Computed values

- CaPbHfZrO6 (Cm): MS-B86bl (remark: doubtful: the cell and its end members may not have kept one structure) energy of mixing from CaPbHf2O6 and CaPbZr2O6 in the Imm2 structure 0.225 meV/atom